DFT results

- polar Pca2₁ ZrO2 with cation-site Nb and anion-site N fractions of 6.25% and 3.12% respectively, stress-free, one quasi-random Zr30Nb2O62N2 cell, uniform polarization reversal through the tetragonal structure: LDA (remark: not checked against measurements) ΔEsw (switching barrier) 36.5 meV per formula unit, energy offset of the reversed-polarization state from the starting state, without dopant migration -1.6 meV per formula unit, spontaneous polarisation along c, taken as half the switched charge 56.1 μC cm⁻²